DFT results

r2SCAN+D3(BJ) run on L12 Ag3In, As_Ag defect, 1/24 substitution (remark: doubtful) finished: substitution energy E_sub = 0.56 eV
PBEsol run on TiRuP (space group P31m), Te_P defect (next to 6 Ru and 3 Ti), 1/9 substitution finished: substitution energy E_sub = 3.00 eV
HSE06+D3(BJ) run on HfTa2Pt2S10 (space group P-1), Cl_S defect (next to 1 Hf and 2 Ta), 1/20 substitution (remark: doubtful: the cell isn't fully relaxed) finished: substitution energy E_sub = -0.44 eV
HSE06 run on TiCoSi (space group P-62m), Ag_Ti defect, 1/9 substitution finished: substitution energy E_sub = 3.04 eV